DFT results

When the initial uptake of MoCl5 after the inhibitor hexafluoroacetylacetone (enol) (100 Pa; a full layer wherever it stays) on clean Mo(110) vs. amorphous SiO2 with 4.1 OH/nm² (precursor at 10 Pa) is calculated with transition-state theory on r2SCAN+rVV10 (no better than guessing on published processes) (remark: this method missed its lab check on sticking probabilities; first steps on ideal surfaces, not a film's selectivity; one patch of a glass that a learned potential made; the slab has a lower form; this approach missed its lab check on selectivity; uptake on Mo(110) is rough; uptake on SiO2 may be too low), the log10 of the Mo(110)/SiO2 uptake rate ratio at 250 °C is -6.1. When the reaction Sc(CH3CH(CH2)CH3)I2* → Sc(CH3C(CH2)CH3)I2* + H* on Al/Sc-terminated Al3Sc(111) is calculated with r2SCAN+rVV10//rev-vdW-DF2 (remark: this method puts whole depositions too far uphill), the reaction energy relative to isolated adsorbed species, without coadsorbate interactions is -0.03 eV. We ran HSE06-D3(BJ)//r2SCAN+rVV10 on the reaction Ru(C6H6)(chd) → Ru(C6H6)* + chd (Ru(C6H6)(chd) = (benzene)(1,3-cyclohexadiene)ruthenium) at a full inhibitor layer of acetic acid (bound by AcOH + OH* → C2H3O2* + H2O; 3.4 per nm²) on non-crystalline SiO2 with 4.1 surface OH groups per square nanometer (1.45 nm² cell) (remark: not checked against measurements; from a constrained structure, not a true saddle; one patch of a glass that a learned potential made; the constraint may raise the top; the products lie above the transition state; the slab has a lower form) and found that its TS energy relative to separated reactants is 2.50 eV and its ΔE‡ shift of the TS level by the inhibitor (inhibited − uninhibited, best site on each) is 1.78 eV. When gaseous AlH(NiPr2) (name: (diisopropylamido)hydridoaluminium) is calculated with binary-encounter-Bethe (BEB) theory on Hartree-Fock orbitals with an ωB97M-V threshold (remark: not checked against measurements), the peak electron-impact TICS is 21.5 Å² and the electron energy at the ionization cross section maximum is 72 eV. When the gas-phase ion-pair formation e⁻ + InEt2Cl → InEtCl⁻ + C2H5⁺ + e⁻ is calculated with ωB97M-V//ωB97X-D3(BJ) (remark: not checked against measurements), the thermodynamic threshold energy at 0 K is 8.36 eV. We ran DFT-HSE06 on the N_i defect in bixbyite indium sesquioxide (space group Ia-3) (in the lowest form on its migration path) (remark: a rival form or path lies close; not checked against measurements) and found that its V_rel (q = +3, EF = VBM) is 17.8 Å3 and its relaxation volume in charge state +3 with the Fermi level at the conduction band minimum is 35.6 Å3. We ran DFT-r2SCAN on an O atom (bonded to 2 In, 1 Ga and 1 Zn; 3.58 Å from the defect) at an O vacancy holding one H (charge -1; as H on metal; the missing O was bonded to 1 In and 2 Ga; nearest metals Ga at 1.4 Å, In at 1.9 Å, Ga at 2.1 Å, In at 3.4 Å and Ga at 3.5 Å) in a-In–Ga–Zn–O with cation ratio In:Ga:Zn = 1:4:1 (remark: such values missed their lab check; a learned potential made the glass; metals trap two of the electrons, and in HSE06 such forms are almost never as stable as charge +1) and found that its C_Q(¹⁷O) is -3.66 MHz and its quadrupolar asymmetry parameter ηQ is 0.37. When gaseous GaH(NiPr2) (name: (diisopropylamido)hydridogallium) is calculated with ωB97M-V//ωB97X-D3(BJ) (remark: not checked against measurements), the adiabatic IE is 5.84 eV. When the 12 non-hydroxyl O atoms (those within 4 Å of the defect) at interstitial H (charge +1; as a hydroxyl; nearest metals In at 2.6 Å, In at 2.7 Å, In at 2.7 Å, Ga at 2.9 Å and In at 3.0 Å) in a-In–Ga–Zn–O with cation ratio In:Ga:Zn = 10:1:1 is calculated with DFT-r2SCAN (remark: not checked against measurements; a learned potential made the glass; without the cell's charged background, about 0.2 eV higher per unit of positive charge), the average initial-state O 1s core-level binding energy shift relative to the same atoms in the defect-free structure is 0.11 eV. When W (single atom) / free-standing pristine 1L 1H-WS2 is calculated with HSE06+rVV10 on r2SCAN+rVV10 geometries (remark: the same calculation in r2SCAN+rVV10 missed its lab check), the transition-state energy for penetration relative to the free atom is 0.83 eV. When interstitial N in wurtzite GaN (space group P63mc) (charge +1, spin 1, about Cs symmetry, nucleus: N with 1 N at 1.26 Å and 2 Ga at 1.96 Å, part of the defect and with the most spin, mean of 2 alike) is calculated with r2SCAN on HSE06 geometries (remark: in a test radical the isotropic part was over 25% off the all-electron value), the a_iso(¹⁴N) is 23.3 MHz and the nitrogen-14 anisotropic hyperfine parameter (A∥ − a)/2 is 12.6 MHz. We ran rev-vdW-DF2 on CH3N(C)CH2CCH on the (111) surface of nickel and found that its net charge of the adsorbed species by Bader analysis is -0.77 e, its work function change upon adsorption at one adsorbate per 0.85 nm² is -1.50 eV and its largest harmonic frequency of the adsorbed species is 3045 1/cm.